InAl2NP2 [I-4m2], (100) surface, 9.4 Å film | HISS (remark: doubtful: it includes the strain energy of another functional's geometry) | surface energy γ: 0.8 J/m^2